Simulation summary

rhombohedral Mg3N2 (space group R-3c), n-type conduction by HSE06 + SOC -> thermoelectric power (TEP) at 900 K with doping of 1e+18 per cubic centimetre -440 μV K⁻¹, thermoelectric power (TEP) at 900 K with doping of 1e+19 per cubic centimetre -247 μV K⁻¹, thermoelectric power (TEP) at 900 K with doping of 1e+20 per cubic centimetre -91 μV K⁻¹